With HSE06 + transition-state theory with a kT/h prefactor, we obtain for a Ge dangling bond back-bonded to three Ge atoms near the GeO₂/Ge(001) interface (0.9 Å into the Ge from interface 1, total charge 0, reaction: Ge-F + H2O → Ge-OH + HF) (remark: one path at one site in one model; an end point may not be fully relaxed; HSE06 and r2SCAN have different tops; not checked against measurements) a log10 of the zero-point-corrected forward rate per second (at 125 °C) of 4.7, a log10 of the zero-point-corrected forward rate per second (at 400 °C) of 8.3, a log10 of the zero-point-corrected reverse rate per second (at 125 °C) of 5.5 and a log10 of the zero-point-corrected reverse rate per second (at 400 °C) of 8.8. Calculations on Ruddlesden-Popper-type Ba₄Hf₃O₁₀ ((001) film at -2% biaxial strain, space group Cmce) with DD-PBE0 on r2SCAN+rVV10 geometries (remark: not checked against measurements) yield a calculated band gap of 5.67 eV. With optB88-vdW//rev-vdW-DF2, we obtain for the reaction TiCpCl3* → TiCl3* + (Cp)* on Si-terminated C54-TiSi2(111) precovered with 17.6 Ti per nm² (1.36 nm² cell) (remark: the same calculation in rev-vdW-DF2 missed its lab check on clean surfaces' barriers; DFT didn't follow the whole path; it binds differently on the clean surface) an energy of the transition state less that on the clean surface, both relative to the gas of -4.26 eV. With DD-r2SCAN, we obtain for Ag substituting for Ga in GaAs (net spin 1 μB at charge -1 and 0 μB at charge -2) (remark: from an extrapolated curve; such barriers missed their lab check, and real ones can be far lower) a classical capture barrier from the configuration-coordinate curves (hole capture at charge -2) of 0.84 eV. Calculations on an O atom (bonded to C, and to 2 Zn of the surface) of intact adsorbed acetic acid on fluorinated wurtzite ZnO(10-10), with 11.9 F per nm² (coverage 0.75 per nm²) with r2SCAN ΔSCF on r2SCAN+rVV10 geometries (remark: its lab check passed, but had no case like this; the surface is metastable, as it has a lower form) yield a core-level O 1s binding energy (from the vacuum level of the adsorbate-free surface, calibrated to one measured line) of 538.77 eV, a core-level O 1s binding-energy shift (relative to the substrate's own line) of 1.60 eV, an initial-state part of the O 1s shift (relative to the substrate's own line) of 0.30 eV and a final-state (screening) part of the O 1s shift (relative to the substrate's own line) of 1.30 eV. Calculations on an O atom (bonded to 4 In; 2.79 Å from the defect) at an O vacancy holding one H (charge +1; as H on metal; the missing O was bonded to 2 In, 1 Ga and 1 Zn; nearest metals Zn at 2.0 Å, In at 2.2 Å, In at 2.3 Å, Ga at 2.5 Å and In at 3.3 Å) in amorphous multicomponent oxide with In, Ga and Zn cations in a mole ratio of 1:2:1 with DFT (r2SCAN) (remark: not checked against measurements; a learned potential made the glass; without the cell's charged background, about 0.2 eV higher per unit of positive charge; with the core hole its sign may differ) yield an initial-state O 1s binding-energy shift (relative to its element's mean in the defect-free film) of 0.42 eV and an initial-state O 1s binding-energy shift (relative to the same atom without the defect) of 0.40 eV. With RPBE//rev-vdW-DF2, we obtain for the reaction SiH4* + F* → SiH3* + HF* on Si-terminated tetragonal MoSi2(112) precovered with 16.9 F per nm² (1.24 nm² cell) (remark: the surface itself rearranges; the layer rearranges into a higher form than its reference, and a lower one may exist; the layer has a lower arrangement that the search missed; the layer rearranges into a lower form than its reference; may include a further rebuilding of the surface; the barrier may be too low, as DFT didn't follow the whole path) a reverse activation barrier from the separately adsorbed products of 1.43 eV. With hybrid DFT (HSE06), we obtain for Zr substituting for Y paired with Zr substituting for Y in cubic Y₂O₃ (charge -1, spin 1/2, on the Y site with 6 O at a mean 2.28 Å and the Y site with 6 O at a mean 2.28 Å, about C1 symmetry, nucleus: O with 4 Y at 2.23 to 2.31 Å, 4.07 Å from the atom with the most spin) a net p spin on the atom (in its PAW sphere) of 0.008 electrons. Calculations on a Zn atom (bonded to 4 O; 3.39 Å from the defect) at an O vacancy holding one H (charge -1; as H on metal; the missing O was bonded to 1 In, 1 Ga and 1 Zn; nearest metals Zn at 1.5 Å, In at 2.1 Å, Ga at 2.5 Å, Zn at 3.3 Å and Zn at 3.4 Å) in amorphous multicomponent oxide with In, Ga and Zn cations in a mole ratio of 5:1:3 with DFT (r2SCAN) (remark: not checked against measurements; a learned potential made the glass; it may ionize in a larger cell; metals trap two of the electrons, and in HSE06 such forms are almost never as stable as charge +1; without the cell's charged background, about 0.2 eV higher per unit of positive charge; with the core hole its sign may differ) yield an initial-state Zn 1s binding-energy shift (relative to its element's mean in the defect-free film) of 0.28 eV and an initial-state Zn 1s binding-energy shift (relative to the same atom without the defect) of -0.10 eV. Calculations on an O atom (bonded to 1 Ga and 2 Zn; 3.83 Å from the defect) at an O vacancy (charge 0; the missing O was bonded to 1 Ga and 2 Zn; nearest metals Ga at 1.4 Å, Zn at 1.5 Å, Zn at 1.8 Å, Ga at 3.3 Å and Ga at 3.4 Å) in amorphous Ga-Zn-O with Ga:Zn = 1:1 with HSE06 on r2SCAN geometries (remark: such values missed their lab check; a learned potential made the glass) yield a quadrupole coupling C_Q of ¹⁷O of 4.36 MHz. Calculations on the reaction AlI₃* → AlI₂* + I* on Al-terminated Al₃Ti(110) precovered with 6.4 I per nm² (1.4 nm² cell) with harmonic transition-state theory on r2SCAN+rVV10//rev-vdW-DF2 (remark: the same calculation in rev-vdW-DF2 missed its lab check on clean surfaces' barriers; the layer rearranges into a higher form than its reference, and a lower one may exist; an adsorbed state may be short-lived; it may split as it lands; the layer has a lower arrangement that the search missed; the surface itself rearranges; only an estimate, as no saddle converged; may be too fast, as any rise to the separated fragments isn't counted; the reactant is unbound in this method, so this means little) yield a log10 of the forward rate constant in s⁻¹ (200 °C) of 4.2, a log10 of the forward rate constant in s⁻¹ (300 °C) of 5.6 and a log10 of the forward rate constant in s⁻¹ (400 °C) of 6.6. With r2SCAN molecular dynamics, we obtain for one impact of a neutral 25 eV Ar atom on bare anatase TiO2(101) (incident along the normal, aimed at a point 0.1 Å from the highest Ti atom, on a line that passes 1.58 Å from O at the top and 0.10 Å from Ti 0.9 Å below the top, slab at 0 K) (remark: one trajectory, not a mean) a greatest depth of the Ar (below the host's highest atom, negative above it) of -0.47 Å, a closest approach of the projectile to any O atom of 1.96 Å, a closest approach of the projectile to any Ti atom of 1.55 Å, a greatest recoil energy of any of the slab's O atoms of 2.11 eV and a greatest recoil energy of any of the slab's Ti atoms of 13.13 eV. With r2SCAN on r2SCAN+rVV10 geometries, we obtain for intact adsorbed N2H4 on clean m-ZrO₂(1̄11) (coverage 0.75 per nm²) a shift of the vacuum level by the adsorbate (relative to the adsorbate-free surface) of -0.90 eV. Calculations on LuCu₂ [Imma] ((010) top surface, current in that plane and perpendicular to [100], single crystal with fully diffuse surfaces) with r2SCAN + a Boltzmann size-effect model (remark: not checked against measurements; its bulk resistivity comes from a calculation that missed its lab check) yield a thin-film resistivity at 295 K (5 nm thick) of 41.0 μΩ cm, a thin-film resistivity at 295 K (10 nm thick) of 34.0 μΩ cm and a thin-film resistivity at 295 K (20 nm thick) of 30.2 μΩ cm. Calculations on the etch reaction ZnF2(s) + 2 Hacnac(g) → Zn(acnac)2(g) + 2 HF(g) (acnac = 4-iminopent-2-en-2-olate) of bulk solid ZnF₂ [P42/mnm] with ωB97M-V//r2SCAN+rVV10 (remark: only r2SCAN+rVV10 has a lab check's verdict) yield an overall reaction energy per atom removed of 1.76 eV. With HSE06 ΔSCF on r2SCAN+rVV10 geometries, we obtain for an N atom (in a molecule with no bond to the surface; bonded to N and C) of intact adsorbed benzotriazole on trimethylsilylated α-cristobalite SiO₂(101) (2.4 OSiMe3/nm², 2.4 OH/nm²) (coverage 0.61 per nm²) (remark: not checked against measurements; one of several forms of this termination) a core-level N 1s binding-energy shift (relative to N bonded to N and C in gaseous benzotriazole) of -0.67 eV. Calculations on SiH₃N(CH₃)₂(ad) → SiH₂N(CH₃)₂(ad) + H(ad) on Co/Si-terminated CoSi(100) precovered with PF₃ at 4.3 × 10¹⁴ cm⁻² (1.17 nm² cell) with rev-vdW-DF2 (remark: this method missed its lab check on clean surfaces' barriers) yield an energy of the transition state relative to the gas-phase reactant of -1.05 eV and an energy of the transition state less that on the clean surface, both relative to the gas of 0.93 eV. With DD-PBE0 on HSE06 geometries, we obtain for Si substituting for Hf paired with an O vacancy in o-HfO₂ [Pca2₁] (charge +1, spin 1/2, on the O site with 4 Hf at a mean 2.18 Å, about C1 symmetry, nucleus: Hf with 7 O at 2.06 to 2.24 Å, 3.77 Å from the atom with the most spin) (remark: hardly checked against measurements for such a metal; the electron may be partly the host's own; the orbital term is left out, and may be large; the isotropic part lacks core polarization) an isotropic ¹⁷⁷Hf hyperfine coupling a of 13.0 MHz and an axial ¹⁷⁷Hf hyperfine coupling b (A∥ = a + 2b) of 0.54 MHz. Calculations on Ga substituting for Al paired with N substituting for O in θ-Al₂O₃ [C2/m] (charge 0, spin 1/2, on the Al site with 4 O at a mean 1.77 Å and the O site with 3 Al at a mean 1.79 Å, about C1 symmetry, nucleus: N with 2 Al at 1.82 to 1.90 Å and 1 Ga at 1.85 Å, part of the defect and with the most spin) with PBEsol on HSE06 geometries yield an isotropic ¹⁴N hyperfine coupling a of 20.4 MHz, an axial ¹⁴N hyperfine coupling b (A∥ = a + 2b) of 36.8 MHz, a quadrupole coupling eQVzz/h of ¹⁴N of 4.57 MHz and a net spin on the atom (in its Voronoi cell) of 0.782 electrons. With ωB97M-V/SMD//B3LYP-D4 with 12 explicit outer waters, we obtain for the ionization equilibrium [Fe(C₄H₅O₆)(H₂O)₄]⁺ ⇌ H⁺ + [Fe(C₄H₄O₆)(H₂O)₃] + H₂O in aqueous media (ligand, in any protonation state: L-tartrate) (remark: this method missed its lab check; the method's mean absolute error on like measurements is 1.6 log units) a pKa at 25 °C of 1.6 and a standard Gibbs energy of reaction at 25 °C of 9.1 kJ/mol. Calculations on an O vacancy near the interface between monoclinic HfO₂(001) and amorphous SiO₂, HfO₂ on top (6.0 Å into the amorphous SiO2 from interface 1, total charge 0, reaction: Si-Si + HF → Si-F + H-Si) with HISS (remark: one path at one site in one model; not checked against measurements) yield a forward barrier of 2.00 eV, a reverse barrier of 3.10 eV and a reaction energy (final less initial state) of -1.10 eV. With LAK on r2SCAN geometries, we obtain for a Zn atom (neighbours O at 2.00, 2.08 and 2.19 Å; H at 1.69 Å; nearest metal Zn at 2.71 Å; 1.69 Å from the defect) at an O vacancy with one H 2.8 Å away (charge -1; as H on metal; the missing O was bonded to 1 Ga and 2 Zn; the metals nearest to the vacant site are Zn at 1.5 Å, Ga at 1.6 Å, Zn at 1.9 Å, Zn at 3.2 Å and Zn at 3.5 Å) in amorphous Ga-Zn oxide (Ga:Zn = 1:5) (remark: such values missed their lab check; a learned potential made the glass; metals trap two of the electrons, and in HSE06 such forms are almost never as stable as charge +1) a quadrupole coupling C_Q of ⁶⁷Zn of -18.3 MHz and a field-gradient asymmetry η of 0.77. With hybrid DFT (HSE06), we obtain for Sr substituting for Hf paired with an O vacancy in HfZrO₄ [Pc] (polar orthorhombic phase, Hf and Zr in alternate (001) planes, charge +1, spin 1/2, on the O site with 2 Hf and 1 Zr at a mean 2.11 Å, about C1 symmetry, nucleus: Hf with 8 O at 2.05 to 2.83 Å, 2.83 Å from the atom with the most spin) (remark: this charge is never the stable one) a net spin on the atom (in its Voronoi cell) of -0.008 electrons, a net p spin on the atom (in its PAW sphere) of -0.001 electrons and a net d spin on the atom (in its PAW sphere) of -0.007 electrons. Calculations on a Zn atom (bonded to 4 O; 3.72 Å from the defect) at interstitial H (charge +1; as a hydroxyl; nearest metals Ga at 2.4 Å, Zn at 2.5 Å, Ga at 2.7 Å, Zn at 2.8 Å and In at 2.9 Å) in amorphous multicomponent oxide with In, Ga and Zn cations in a mole ratio of 1:1:2 with DFT (r2SCAN) (remark: such values missed their lab check; a learned potential made the glass) yield a quadrupole coupling C_Q of ⁶⁷Zn of 22.0 MHz and a field-gradient asymmetry η of 0.70. With DFT (r2SCAN), we obtain for Ir substituting for Ni in Ni₃Si [Pm3̄m] (remark: not checked against measurements) a solution energy (against bulk Ir and bulk Ni) of 0.36 eV. With PBEsol on r2SCAN geometries, we obtain for the recoil ejection of O from the surface of surface obtained by adding 10.6 O atoms per nm² to bare W(110) (kick along the outward normal to the O atom, which has 3 O-W bonds to the surface and is outermost, 0.85 nm² cell at 0 K) (remark: the same calculation in r2SCAN missed its lab check on differences between elements' cohesive energies) a frozen-atom removal energy (to take neutral O far away with every atom frozen) of 7.66 eV. With r2SCAN+rVV10, we obtain for a bilayer of H-MoSeTe (Se-Mo-Te from the bottom) with its upper layer shifted 5/12 of the cell's long diagonal from AbA AbA stacking (sites lettered from the bottom, anions in capitals, AbA BcB is at 1/3) (remark: not checked against measurements) an energy relative to AbA BcB stacking of 10.89 meV per unit cell, an interlayer spacing between the facing atomic planes of 3.450 Å and an electrostatic potential step (vacuum above minus below) of 1396.2 mV. With PBEsol + Kubo-Greenwood, we obtain for random substitution of aluminum by niobium in NiAl [Pm3̄m] (2.8 per 100 lattice sites, or 6% of the Al sites, begun with parallel moments, atoms at rest, averaged over directions, two spin channels in parallel) (remark: spin mixing could raise it) a residual resistivity of 38.5 μΩ cm and a residual resistivity per defect concentration of 14 μΩ cm per % of sites. With rev-vdW-DF2, we obtain for the reaction CHCCHCCH* + O* → CHCCHCC* + OH* on Ir(100) a C-H distance in the transition state (breaking bond) of 1.33 Å, a H-O distance in the transition state (forming bond) of 1.26 Å, a magnitude of the transition state's imaginary frequency (rigid slab) of 1298 cm-1, a net Bader charge on the adsorbate in the transition state of -1.25 e and a zero-point correction to the forward barrier of -0.14 eV. Calculations on an ordered monolayer of the carboxylic acid C13H26O2 (R-COOH → RCOO* + ½ H2, R = dodecyl) on clean Ta(110) single-crystal surface (5.21 molecules per nm², 2 per cell) with BEEF-vdW on rev-vdW-DF2 geometries (remark: this kind of calculation missed its lab check; such changes were mostly too negative; a carboxylate has bent over, and binds through its carbon too) yield a change in work function on coating of -1.19 eV. With r2SCAN+rVV10, we obtain for Ca-substituted m-phase Hf₀.₂₅Zr₀.₇₅O₂ (P21/c) with a Ca cation fraction of 6.25% and a compensating O-vacancy fraction of 3.12% (stress-free, one quasi-random Zr23Hf7Ca2O62 cell) a density of 6.526 g/cm³ and an effective polar phonon frequency of 343 cm-1. With rev-vdW-DF2//r2SCAN+rVV10, we obtain for the reaction Ga(CH3)3(g) → Ga(CH3)2* + CH3* (dissociative adsorption; Ga(CH3)2 goes to the P atom and CH3 to the Ga atom) at two bonded surface atoms (bare Ga and bare P) on In₀.₅Ga₀.₅P(110) surface without adsorbates (1.36 nm² cell) (remark: not checked against measurements; one random arrangement of the alloy) an adsorption energy before reaction (negative if bound) of -0.98 eV.